Computed values

Compound, System, Functional, Remark, TS bond length of the reacting Ru–O pair [Å], TS bond length of the reacting Ru–C pair [Å]
bare TiN(100), "reaction [CH3O]* + Ru(chd)(CO)3 → [CH3O]Ru(chd)(CO)2* + CO (Ru(chd)(CO)3 = tricarbonyl(1,3-cyclohexadiene)ruthenium) at a full inhibitor layer of trimethoxy(propyl)silane (bound by Si(nPr)(OMe)3 → SiC5H13O2* + CH3O*; 1.7 per nm²), less one molecule per cell,, 1.78 nm² cell", r²SCAN+rVV10, a spectator ligand has slipped on or left its metal, 2.25, 3.34